Computed values

According to RPBE, Cl diffusion along the (11-22)[1-100] symmetric tilt grain boundary in hcp Ru (remark: the same calculation in r2SCAN missed its lab check) has a migration barrier of the pair of substitutional Cl and a vacancy on Ru sites (along [1-100]) of 2.76 eV, a migration barrier of the pair of substitutional Cl and a vacancy on Ru sites (along [11-2-3]) of 2.04 eV, a migration barrier of the Cl interstitial or interstitialcy (along [1-100]) of 1.93 eV and a migration barrier of the Cl interstitial or interstitialcy (along [11-2-3]) of 1.28 eV.